TiMoS₂Se₂ [P3m1], point defect Cl_S (next to 3 Ti), 1 out of 8 by HSE06+D3(BJ) => DOS within ~0.4 eV of EF 0.238 states/eV per atom
Ba₂WInO₆ [Fm3̄m] by r²SCAN => DOS within ~0.4 eV of EF 0.593 states/eV per atom
Sc₄RuIr₃ [I4/mmm], neutral point defect V_Sc, simulation box of 32 atoms by r2SCAN+D3(BJ)-ATM+SOC => DOS within ~0.4 eV of EF 0.417 states/eV per atom
CaLaPt4Sn2 [P-6m2], Sb substituting for Sn, 1 in 8 by GGA-PBEsol => DOS within ~0.4 eV of EF 0.501 states/eV per atom
Ba₃Ga₂Al₃ [P6₃/mmc] by GGA-PBEsol => DOS within ~0.4 eV of EF 0.470 states/eV per atom
Cr₅Pt₃ [Cmmm], point defect Al_Pt (next to 8 Cr and 4 Pt), 1 out of 12 by GGA-PBEsol (remark: doubtful: the cells may be in different spin or electronic states, so their differences needn't come from the stated change) => DOS within ~0.4 eV of EF 0.895 states/eV per atom, spin polarization ratio near the Fermi energy 5.32 %, total magnetic moment per cell 0.382 Bohr magnetons
NiTa₂Se₆, 2D sheet by HISS => DOS within ~0.4 eV of EF 0.095 states/eV per atom
La₄Ni₈AgAuSb₆ [I4̄2m] by r2SCAN-L => DOS within ~0.4 eV of EF 0.574 states/eV per atom